First-principles data

bare NiAl(110) surface, reaction HfCp(NMe2)3 → Hf(NMe2)3* + C5H5* (HfCp(NMe2)3 = (cyclopentadienyl)tris(dimethylamido)hafnium), 0.92 nm² cell | r²SCAN+rVV10 (remark: crowded by its periodic images) | smallest of the 5 scissile hafnium–carbon bond distances at the transition state 3.15 Å | longest hafnium–carbon distance in the transition state among the 5 such bonds broken in the reaction 4.82 Å | lower bound for the imaginary normal-mode frequency of the first-order saddle point 26 cm-1
Ru(0001) with a (2×2) overlayer of 0.25 ML O in hcp hollow sites, reaction Hf(MeCp)2Me(OMe) → Hf(MeCp)2(OMe)* + Me* (Hf(MeCp)2Me(OMe) = methoxo(methyl)bis(methylcyclopentadienyl)hafnium), 1.01 nm² cell | r²SCAN+rVV10 (remark: crowded by its periodic images) | Hf–C separation at the saddle point for the bond that breaks 2.65 Å | lower bound for the imaginary normal-mode frequency of the first-order saddle point 486 cm-1 | ΔZPE‡ relative to the separated reactants -0.03 eV
bare molybdenum(110), reaction Hf(MeCp)2Me2 → Hf(MeCp)Me2* + MeCp* (Hf(MeCp)2Me2 = dimethylbis(methylcyclopentadienyl)hafnium), 1.12 nm² cell | r²SCAN+rVV10 (remark: crowded by its periodic images; the saddle covers only part of the step; the saddle may be that of another motion) | smallest of the 5 scissile hafnium–carbon bond distances at the transition state 2.65 Å | longest hafnium–carbon distance in the transition state among the 5 such bonds broken in the reaction 4.67 Å | lower bound for the imaginary normal-mode frequency of the first-order saddle point 59 cm-1
bare copper(111), reaction Hf(MeCp)2Me2 → Hf(MeCp)Me2* + MeCp* (Hf(MeCp)2Me2 = dimethylbis(methylcyclopentadienyl)hafnium), 1.48 nm² cell | r²SCAN+rVV10 (remark: the saddle may be that of another motion) | smallest of the 5 scissile hafnium–carbon bond distances at the transition state 2.45 Å | longest hafnium–carbon distance in the transition state among the 5 such bonds broken in the reaction 4.51 Å | lower bound for the imaginary normal-mode frequency of the first-order saddle point 24 cm-1